Crystal, Case, Method, Remark, Intrinsic activation energy (adsorbed state to transition state) [eV], ΔE‡ relative to separated reactants [eV], ΔE‡_rev (adsorbed products → TS) [eV], "Overall Ea (max. rise from any state to a later state, incl. desorption) [eV]"
low-cristobalite SiO2(101) carrying 4.9 single (Q³) SiOH groups per 100 Å², "reaction O-Ta(NMe2)4* + H2 → O-TaH(NMe2)3* + HNMe2 (co-reactant's ligand exchange; following O-H* + Ta(NMe2)5 → O-Ta(NMe2)4* + HNMe2; the grafted Ta is bonded to one O of the surface), 1.63 nm² cell", HSE06-D3(BJ)//r2SCAN+rVV10, r2SCAN+rVV10 missed its lab check on barriers, 0.94, 0.87, 1.12, 0.94